Computed values

Within HSE06, Zr3GeO8 (Pmmm) is found to have a calculated electronic band gap of 3.10 eV.